DFT results

LaAl2Ge2 (P-3m1, trigonal) ((0001) biaxial strain, ε∥ = +1.5%, ε⊥ = 0) was studied in PET-MAD-S 1.6 (machine-learned potential) (remark: without LO-TO splitting), where its maximum zone-center phonon frequency (no LO-TO splitting) equals 277 cm-1. TaRuCoAl (P4mm, tetragonal) (at 6 GPa) was studied in PBEsol (remark: without LO-TO splitting), where its maximum zone-center phonon frequency (no LO-TO splitting) equals 390 cm-1. SrVP2 (I4/mmm, tetragonal) was studied in PBEsol, where its D(E) averaged from about 0.2 eV below to about 0.2 eV above EF equals 0.567 states/eV per atom, its arithmetic mean of the Voigt and Reuss shear moduli equals 40.26 GPa, its Hill Young's modulus EH equals 104.2 GPa, its stiffness matrix element C11 equals 117.6 GPa, its stiffness matrix element C12 equals 80.59 GPa and its stiffness matrix element C13 equals 52.09 GPa. SnPbSi (C2/m, monoclinic) (same cell size and shape as SnGeSi) was studied in PBEsol, where its average nearest-neighbor distance equals 2.761 Å and its mean distance between the lead site and the 4 closest atoms equals 3.081 Å.